First-principles data

r2SCAN meta-GGA gives MnCo5Zn2 [I4/mmm] a manganese electric field gradient (Vzz) of -0.09 ×10²¹ V/m², an EFG asymmetry parameter η at the Mn site of 0.00, a Mn quadrupolar coupling magnitude of 0.751 MHz, a highest nuclear quadrupole resonance frequency of manganese of 0.225 MHz, a zinc electric field gradient (Vzz) of -0.61 ×10²¹ V/m² and an EFG asymmetry parameter η at the Zn site of 0.00. r2SCAN meta-GGA gives VPd4Pt4 [I4/mmm] a vanadium electric field gradient (Vzz) of -1.46 ×10²¹ V/m², an EFG asymmetry parameter η at the V site of 0.00, a V quadrupolar coupling magnitude of 1.83 MHz, a highest nuclear quadrupole resonance frequency of vanadium of 0.392 MHz, a palladium electric field gradient (Vzz) of 3.01 ×10²¹ V/m² and an EFG asymmetry parameter η at the Pd site of 0.56. r²SCAN+rVV10 predicts that KGaAl2Br8 [R-3] has a potassium electric field gradient (Vzz) of -0.54 ×10²¹ V/m², an EFG asymmetry parameter η at the K site of 0.00, a K quadrupolar coupling magnitude of 0.783 MHz, a highest nuclear quadrupole resonance frequency of potassium of 0.392 MHz, a gallium electric field gradient (Vzz) of -0.128 ×10²¹ V/m² and an EFG asymmetry parameter η at the Ga site of 0.00. r²SCAN+rVV10 gives KLiPtCl6 [P312] a potassium electric field gradient (Vzz) of -1.47 ×10²¹ V/m², an EFG asymmetry parameter η at the K site of 0.00, a K quadrupolar coupling magnitude of 2.14 MHz, a highest nuclear quadrupole resonance frequency of potassium of 1.07 MHz, a lithium electric field gradient (Vzz) of 0.026 ×10²¹ V/m² and an EFG asymmetry parameter η at the Li site of 0.00. r2SCAN meta-GGA predicts that MgPdAg [P63/mmc] has a magnesium electric field gradient (Vzz) of 0.45 ×10²¹ V/m², an EFG asymmetry parameter η at the Mg site of 0.00, a Mg quadrupolar coupling magnitude of 2.17 MHz, a highest nuclear quadrupole resonance frequency of magnesium of 0.652 MHz, a palladium electric field gradient (Vzz) of 2.27 ×10²¹ V/m² and an EFG asymmetry parameter η at the Pd site of 0.00. r²SCAN+U gives Sr3LaMn4O12 [Im-3m] an oxygen electric field gradient (Vzz) of 11.5 ×10²¹ V/m², an EFG asymmetry parameter η at the O site of 0.13, an O quadrupolar coupling magnitude of 7.09 MHz and a highest nuclear quadrupole resonance frequency of oxygen of 2.12 MHz. r2SCAN meta-GGA predicts that Sr2Rh3Sn5 [Ibam] has a strontium electric field gradient (Vzz) of 1.53 ×10²¹ V/m², an EFG asymmetry parameter η at the Sr site of 0.30, a Sr quadrupolar coupling magnitude of 11.3 MHz and a highest nuclear quadrupole resonance frequency of strontium of 1.87 MHz. r2SCAN meta-GGA predicts that ThCr2Si2-type LaNi2As2 has a lanthanum electric field gradient (Vzz) of -1.07 ×10²¹ V/m², an EFG asymmetry parameter η at the La site of 0.00, a La quadrupolar coupling magnitude of 5.34 MHz, a highest nuclear quadrupole resonance frequency of lanthanum of 1.14 MHz, a nickel electric field gradient (Vzz) of 1.52 ×10²¹ V/m² and an EFG asymmetry parameter η at the Ni site of 0.00. r2SCAN meta-GGA gives La7VO7Se5 [Cmcm] a vanadium electric field gradient (Vzz) of 10.4 ×10²¹ V/m², an EFG asymmetry parameter η at the V site of 0.38, a V quadrupolar coupling magnitude of 13.0 MHz and a highest nuclear quadrupole resonance frequency of vanadium of 2.75 MHz. r2SCAN meta-GGA gives Zn2NI [Pnma] a nitrogen electric field gradient (Vzz) of -0.83 ×10²¹ V/m², an EFG asymmetry parameter η at the N site of 0.25, a N quadrupolar coupling magnitude of 0.410 MHz, a highest nuclear quadrupole resonance frequency of nitrogen of 0.333 MHz, an iodine electric field gradient (Vzz) of -8.62 ×10²¹ V/m² and an EFG asymmetry parameter η at the I site of 0.63. r²SCAN+rVV10 predicts that Sr2Pd4InBi3 [P-4m2] has a strontium electric field gradient (Vzz) of -1.11 ×10²¹ V/m², an EFG asymmetry parameter η at the Sr site of 0.65, a Sr quadrupolar coupling magnitude of 8.17 MHz, a highest nuclear quadrupole resonance frequency of strontium of 1.31 MHz, an indium electric field gradient (Vzz) of -6.02 ×10²¹ V/m² and an EFG asymmetry parameter η at the In site of 0.00. r2SCAN meta-GGA predicts that FrTaN2 [I-42d] has a nitrogen electric field gradient (Vzz) of -2.23 ×10²¹ V/m², an EFG asymmetry parameter η at the N site of 0.01, a N quadrupolar coupling magnitude of 1.10 MHz and a highest nuclear quadrupole resonance frequency of nitrogen of 0.830 MHz. r2SCAN meta-GGA gives Ca2AuZn7 [P-4m2] a calcium electric field gradient (Vzz) of 0.82 ×10²¹ V/m², an EFG asymmetry parameter η at the Ca site of 0.13, a Ca quadrupolar coupling magnitude of 0.814 MHz and a highest nuclear quadrupole resonance frequency of calcium of 0.174 MHz. r2SCAN meta-GGA predicts that Tm5Ni2In4 [Pbam] has a nickel electric field gradient (Vzz) of 5.00 ×10²¹ V/m², an EFG asymmetry parameter η at the Ni site of 0.35, a Ni quadrupolar coupling magnitude of 19.6 MHz and a highest nuclear quadrupole resonance frequency of nickel of 10.0 MHz. r²SCAN+rVV10 predicts that SbTeSe [C2/m] has a selenium electric field gradient (Vzz) of 24.2 ×10²¹ V/m² and an EFG asymmetry parameter η at the Se site of 0.08. r²SCAN+rVV10 gives Sn(OH)Br [C2/m] a hydrogen electric field gradient (Vzz) of 4.08 ×10²¹ V/m², an EFG asymmetry parameter η at the H site of 0.02, a H quadrupolar coupling magnitude of 0.282 MHz, a highest nuclear quadrupole resonance frequency of hydrogen of 0.213 MHz, a bromine electric field gradient (Vzz) of -12.5 ×10²¹ V/m² and an EFG asymmetry parameter η at the Br site of 0.62.